Si(OEt)4 adsorbed on bare W(110), molecular adsorption, coverage 0.88 nm⁻²
functional: r²SCAN+rVV10
remark: partly dissociated, with a bond stretched by over 18%; at best metastable, as a reacted form is lower in r2SCAN+rVV10
shortest Si-W bond length between adsorbate and surface: 2.57 Å
shortest O-W bond length between adsorbate and surface: 2.18 Å
largest change in Si-O bond length on adsorption: 0.365 Å
largest change in C-O bond length on adsorption: 0.024 Å
largest change in C-H bond length on adsorption: 0.022 Å